Calculated properties

S on P's site next to interstitial H in zinc-blende InP (F-43m) (charge 0, C3v symmetry, local vibrational mode: the 3rd highest of 4 found about its light atoms, 2-fold degenerate, in a phonon gap) was studied in r2SCAN (remark: the structure may be metastable in r2SCAN), where its mode kinetic energy fraction on the defect S equals 0.82, its mode kinetic energy fraction on In at 2.58 Å from the defect S atom (higher value of 2 such neighbors) equals 0.04, its KE(In)/KE(mode) for In at 2.58 Å from defect S (lower ratio of 2 such atoms) equals 0.04 and its squared amplitude of the normalised mass-weighted eigenvector on one In atom at a distance of 2.59 Å from the defect S equals 0.03.